DFT results

crystal & space group & case & method & result \\
\hline
Ca4LuO(BO3)3 & Cm & at a temperature of 300 K & DFT-r2SCAN & lattice thermal conductivity κ_L in the a direction 1.7 W/m·K; phonon thermal conductivity parallel to c 2.6 W/m·K \\
SrTi4(AsO4)6 & R-3 & at a temperature of 300 K & DFT-r2SCAN & lattice heat conductivity 1.5 W/m·K; κ_L (isotopically pure) 1.5 W/m·K; lattice contribution to the thermal conductivity with 100 nm grains 1.4 W/m·K; lattice heat diffusivity 0.70 mm²/s; heat-capacity-weighted relative anharmonic linewidth (% of phonon frequency) 3.5 \\
YCu7O12 & Im-3 & at a temperature of 600 K & DFT-r2SCAN & lattice heat conductivity 6.1 W/m·K; κ_L (isotopically pure) 6.1 W/m·K; lattice contribution to the thermal conductivity with 100 nm grains 4.2 W/m·K; lattice heat diffusivity 1.5 mm²/s; heat-capacity-weighted relative anharmonic linewidth (% of phonon frequency) 3.8 \\
P2O5 & Fdd2 & at a temperature of 300 K & DFT-r2SCAN & lattice thermal conductivity κ_L in the a direction 6.7 W/m·K; LTC along the b-axis 4.8 W/m·K; phonon thermal conductivity parallel to c 3.1 W/m·K \\
HoCu3Fe4O12 & Im-3 & at 300 K & r²SCAN+U & lattice heat conductivity 2.3 W/m·K; lattice contribution to the thermal conductivity with 100 nm grains 2.1 W/m·K; lattice heat diffusivity 0.72 mm²/s \\
KLaP4O12 & P21 & at a temperature of 300 K & DFT-r2SCAN & lattice heat conductivity 1.1 W/m·K; κ_L (isotopically pure) 1.1 W/m·K; lattice contribution to the thermal conductivity with 100 nm grains 0.95 W/m·K; lattice heat diffusivity 0.56 mm²/s; heat-capacity-weighted relative anharmonic linewidth (% of phonon frequency) 3.0 \\
LiPbP3O9 & P-1 & at 300 K & DFT-r2SCAN & lattice thermal conductivity κ_L in the a direction 2.2 W/m·K \\
Co(VO)2(PO4)2·4H2O & P-1 & at a temperature of 300 K & r²SCAN+U & lattice heat conductivity 3.9 W/m·K; κ_L (isotopically pure) 3.9 W/m·K; lattice heat diffusivity 1.6 mm²/s; heat-capacity-weighted relative anharmonic linewidth (% of phonon frequency) 3.3 \\